First-principles data

Formula & Symmetry & Method & Result \\
\hline
Ba$_2$ZrTe$_4$ & P2$_1$/m & r2SCAN+rVV10 shifted to the HSE06 gap & RI (long-wavelength limit) 2.62; clamped-ion dielectric permittivity ε(∞) 6.86; 589 nm refractive index 3.08; birefringence Δn at long wavelengths 0.036; birefringence (λ = 589 nm) 0.262; energy at which direct absorption first reaches 1 per micrometre 2.13 eV \\
Cu$_3$B$_2$P$_2$O$_9$(HPO$_4$)(OH)$_2$ & Cc & r2SCAN shifted to the HSE06 gap & RI (long-wavelength limit) 1.68; clamped-ion dielectric permittivity ε(∞) 2.83; 589 nm refractive index 1.70; birefringence Δn at long wavelengths 0.110; birefringence (λ = 589 nm) 0.128; V$_d$ 38 \\
RbP$_{15}$ & P$\bar{1}$ & r2SCAN+rVV10 shifted to the HSE06 gap & RI (long-wavelength limit) 2.77; clamped-ion dielectric permittivity ε(∞) 7.69; 589 nm refractive index 3.10; birefringence Δn at long wavelengths 0.383; birefringence (λ = 589 nm) 0.604; energy at which direct absorption first reaches 1 per micrometre 2.34 eV \\
BiSc$_2$OsO$_8$ & Cmmm & r2SCAN shifted to the HSE06 gap & RI (long-wavelength limit) 3.30; clamped-ion dielectric permittivity ε(∞) 10.9; birefringence Δn at long wavelengths 2.152; birefringence (λ = 589 nm) 0.500; energy at which direct absorption first reaches 1 per micrometre 1.14 eV; theoretical E$_{onset}$ − E$_g$ 0.08 eV \\
GdCdTiSbO7 & Imma & r2SCAN shifted to the HSE06 gap & RI (long-wavelength limit) 2.08; clamped-ion dielectric permittivity ε(∞) 4.31; 589 nm refractive index 2.13; birefringence Δn at long wavelengths 0.031; birefringence (λ = 589 nm) 0.035; V$_d$ 29 \\
Pb2EuSbO6 & R-3 & r2SCAN shifted to the HSE06 gap & RI (long-wavelength limit) 2.18; clamped-ion dielectric permittivity ε(∞) 4.74; 589 nm refractive index 2.28; birefringence Δn at long wavelengths 0.023; birefringence (λ = 589 nm) 0.057; energy at which direct absorption first reaches 1 per micrometre 2.61 eV \\
Br$_2$I$_4$Rb$_2$Th & C2/m & r2SCAN+rVV10 shifted to the HSE06 gap & RI (long-wavelength limit) 1.93; clamped-ion dielectric permittivity ε(∞) 3.72; 589 nm refractive index 2.00; birefringence Δn at long wavelengths 0.058; birefringence (λ = 589 nm) 0.073; V$_d$ 19 \\
MgAm$_2$(BO$_3$)$_2$ & C2/m & r2SCAN shifted to the HSE06 gap & RI (long-wavelength limit) 2.18; clamped-ion dielectric permittivity ε(∞) 4.74; 589 nm refractive index 2.53; birefringence Δn at long wavelengths 0.176; birefringence (λ = 589 nm) 0.384; energy at which direct absorption first reaches 1 per micrometre 1.78 eV \\
O$_6$SrTeV & P312 & r2SCAN shifted to the HSE06 gap & RI (long-wavelength limit) 1.92; clamped-ion dielectric permittivity ε(∞) 3.67; 589 nm refractive index 1.97; birefringence Δn at long wavelengths 0.134; birefringence (λ = 589 nm) 0.169; V$_d$ 21 \\
Y4O4Te3 & Amm2 & r2SCAN shifted to the HSE06 gap & RI (long-wavelength limit) 3.28; clamped-ion dielectric permittivity ε(∞) 10.8; birefringence Δn at long wavelengths 2.025; birefringence (λ = 589 nm) 0.667; energy at which direct absorption first reaches 1 per micrometre 1.61 eV; theoretical E$_{onset}$ − E$_g$ 0.54 eV \\
LiMnAlH6 & P21/c & r2SCAN shifted to the HSE06 gap & RI (long-wavelength limit) 2.12; clamped-ion dielectric permittivity ε(∞) 4.51; 589 nm refractive index 2.27; birefringence Δn at long wavelengths 0.279; birefringence (λ = 589 nm) 0.420; energy at which direct absorption first reaches 1 per micrometre 2.72 eV \\
C$_9$H$_{10}$N$_2$S$_2$ & P$\bar{1}$ & r2SCAN+rVV10 shifted to the HSE06 gap & RI (long-wavelength limit) 1.97; clamped-ion dielectric permittivity ε(∞) 3.87; 589 nm refractive index 2.12; birefringence Δn at long wavelengths 0.761; birefringence (λ = 589 nm) 1.031; energy at which direct absorption first reaches 1 per micrometre 3.08 eV \\
Cs2TlSbCl6 & Fm-3m & r2SCAN+rVV10 shifted to the HSE06 gap & RI (long-wavelength limit) 2.07; clamped-ion dielectric permittivity ε(∞) 4.28; 589 nm refractive index 2.35; energy at which direct absorption first reaches 1 per micrometre 1.87 eV; theoretical E$_{onset}$ − E$_g$ 0.02 eV; energy at which direct absorption first reaches 10 per micrometre 2.75 eV \\
CuNi2Ge4O12 & P-1 & r2SCAN+U shifted to the HSE06 gap & RI (long-wavelength limit) 2.47; clamped-ion dielectric permittivity ε(∞) 6.10; 589 nm refractive index 2.08; birefringence Δn at long wavelengths 0.658; birefringence (λ = 589 nm) 0.886; energy at which direct absorption first reaches 1 per micrometre 1.11 eV \\
Mn$_2$V$_3$Sb(PO$_4$)$_6$ & P1 & r2SCAN+U shifted to the HSE06 gap & RI (long-wavelength limit) 1.70; clamped-ion dielectric permittivity ε(∞) 2.89; 589 nm refractive index 1.72; birefringence Δn at long wavelengths 0.039; birefringence (λ = 589 nm) 0.040; V$_d$ 41 \\
Li2MgZnAs2 & P-4m2 & r2SCAN shifted to the HSE06 gap & RI (long-wavelength limit) 2.89; clamped-ion dielectric permittivity ε(∞) 8.33; 589 nm refractive index 3.31; birefringence Δn at long wavelengths 0.011; birefringence (λ = 589 nm) 0.018; energy at which direct absorption first reaches 1 per micrometre 1.83 eV \\
BaGa$_2$O$_4$ (barium gallate) & Ama2 & r2SCAN shifted to the HSE06 gap & RI (long-wavelength limit) 1.75; clamped-ion dielectric permittivity ε(∞) 3.07; 589 nm refractive index 1.78; birefringence Δn at long wavelengths 0.026; birefringence (λ = 589 nm) 0.027; V$_d$ 42 \\
K$_3$MnIn$_3$Br$_8$ & R$\bar{3}$m & r2SCAN+U+rVV10 shifted to the HSE06 gap & RI (long-wavelength limit) 1.89; clamped-ion dielectric permittivity ε(∞) 3.57; 589 nm refractive index 1.96; birefringence Δn at long wavelengths 0.046; birefringence (λ = 589 nm) 0.053; V$_d$ 16 \\
Ba2InGaSe5 & Cmc21 & r2SCAN+rVV10 shifted to the HSE06 gap & RI (long-wavelength limit) 2.53; clamped-ion dielectric permittivity ε(∞) 6.42; 589 nm refractive index 2.83; birefringence Δn at long wavelengths 0.112; birefringence (λ = 589 nm) 0.146; energy at which direct absorption first reaches 1 per micrometre 2.18 eV \\
Li$_2$PaF$_7$ & C2/c & r2SCAN shifted to the HSE06 gap+SOC & RI (long-wavelength limit) 1.57; clamped-ion dielectric permittivity ε(∞) 2.47; 589 nm refractive index 1.59; birefringence Δn at long wavelengths 0.013; birefringence (λ = 589 nm) 0.014; V$_d$ 53 \\
olivine-type sodium tetrachlorozincate & - & r2SCAN shifted to the HSE06 gap & RI (long-wavelength limit) 1.61; clamped-ion dielectric permittivity ε(∞) 2.59; 589 nm refractive index 1.63; birefringence Δn at long wavelengths 0.019; birefringence (λ = 589 nm) 0.020; V$_d$ 46 \\
Co$_2$MnSe$_4$ & Fd$\bar{3}$m & r2SCAN shifted to the HSE06 gap & RI (long-wavelength limit) 3.47; clamped-ion dielectric permittivity ε(∞) 12.1; 589 nm refractive index 4.81; energy at which direct absorption first reaches 1 per micrometre 1.95 eV; theoretical E$_{onset}$ − E$_g$ 0.66 eV; energy at which direct absorption first reaches 10 per micrometre 2.04 eV \\
RbCuZrSe$_2$S & Cmcm & r2SCAN shifted to the HSE06 gap & RI (long-wavelength limit) 2.78; clamped-ion dielectric permittivity ε(∞) 7.74; 589 nm refractive index 3.25; birefringence Δn at long wavelengths 0.538; birefringence (λ = 589 nm) 0.910; energy at which direct absorption first reaches 1 per micrometre 1.23 eV \\
LiPaGeS$_4$ & Imma & r2SCAN shifted to the HSE06 gap & RI (long-wavelength limit) 2.62; clamped-ion dielectric permittivity ε(∞) 6.89; 589 nm refractive index 2.97; birefringence Δn at long wavelengths 0.151; birefringence (λ = 589 nm) 0.167; energy at which direct absorption first reaches 1 per micrometre 2.10 eV \\